DFT results

According to HISS, In₂MgSe₄ (No. 121) ((110) in-plane biaxial strain of -0.8%) has a V/N of 28.0 A^3/atom.